Simulation summary

rev-vdW-DF2 run on trigonal Al2Ru6Nb3Ti in P-3m1, (10-10) surface, 3.8 Å film finished: vacuum work function = 4.43 eV